Computed values

| Compound | System | Functional | Remark | Result |
|---|---|---|---|---|
| a-InGaZnO$_{4}$ model prepared by cooling at 270 K/ps | In atom (bonded to 6 O at 2.03 to 2.27 Å), defect-free, melt-quenched sample 3 | HSE06 on r2SCAN geometries | such values missed their lab check, which had only other elements; a learned potential made the glass | C_Q(¹¹⁵In) 247 MHz |
| amorphous SiO2 with 4.1 OH per nm² | reaction O-H* + AsH3 → O-AsH2* + H2, 1.45 nm² cell, gas at 10 Pa | transition-state theory on optB88-vdW//r2SCAN+rVV10 | r2SCAN+rVV10 missed its lab check on sticking probabilities; one patch of a glass that a learned potential made; the slab has a lower form; with estimated vibrations | Arrhenius activation energy at 250 °C, relative to the adsorbed state 2.46 eV; log k (base 10, k in s⁻¹) for the surface reaction from the adsorbed state at 250 °C -11.7; log10 of the back-reaction rate constant in s⁻¹ at 250 °C -5.0; log10 of the probability of reaction per gas-surface collision at 250 °C -22.7 |